Simulation summary

Lu2Zr5O13 (I-4m2) | G0W0@r2SCAN (with r2SCAN's spin-orbit coupling added) | calculated G0W0+SOC direct band gap 4.61 eV | smallest vertical gap minus band gap by single-shot GW including spin-orbit effects 0.00 eV
BaCe$_{2}$O$_{4}$ (#63) | DFT-r2SCAN | shear modulus G 41 GPa | E-modulus 108 GPa
TaCoNi$_{2}$ (#63) | DFT-r2SCAN | formation energy -0.27 eV per atom
Mg$_{2}$Ti$_{6}$C$_{7}$ (#225) | DFT-r2SCAN | volumetric mass density 4.16 g cm⁻³ | signed distance to the hull of all other phases (positive above) 524 meV per atom | cohesive energy E$_{c}$ 5.92 eV per atom | DOS(E$_{F}$) 0.52 per eV per atom
Al$_{3}$F$_{11}$ (#12) | DFT-HSE06 | calculated bandgap energy 6.94 eV
L12 Cu3Al (Pm-3m) | DFT-r2SCAN | volumetric mass density 7.48 g cm⁻³ | signed distance to the hull of all other phases (positive above) 11 meV per atom | cohesive energy E$_{c}$ 4.01 eV per atom | DOS(E$_{F}$) 0.28 per eV per atom
RbGaPo$_{2}$ (#15) | DFT-HSE06 | calculated smallest valence-to-conduction band separation at the same k-point 1.84 eV | calculated SOC-corrected band gap 1.04 eV
B11 TiCu, (110) facet, slab: large | RPBE | DFT-RPBE adsorption energy E$_{ads}$ of H -0.71 eV
CoSe (#160) | DFT-r2SCAN | volumetric mass density 7.22 g cm⁻³ | signed distance to the hull of all other phases (positive above) 135 meV per atom | cohesive energy E$_{c}$ 3.79 eV per atom | DOS(E$_{F}$) 0.73 per eV per atom [experiment: CoSe (P63/mmc): density = 7.65 g/cm³ (288 to 298 K), cohesive energy = 721 kJ/mol (heats of formation)]
ReTeSe (#216) | r2SCAN+rVV10 | volumetric mass density 9.75 g cm⁻³ | cohesive energy E$_{c}$ 4.71 eV per atom
Na$_{3}$PtAg$_{2}$Sn$_{3}$ (#36) | RPBE (remark: relaxed again to a c axis 11% longer than its try's) | DFT-RPBE adsorption energy E$_{ads}$ of H 0.04 eV | adsorption energy of CH$_{3}$ calculated with the RPBE functional 0.79 eV | RPBE adsorption energy of H relative to that of CH$_{3}$ -0.75 eV
Na$_{8}$Al$_{6}$HSi$_{6}$O$_{26}$Br (#1) | DFT-r2SCAN | shear modulus G 30 GPa | E-modulus 76 GPa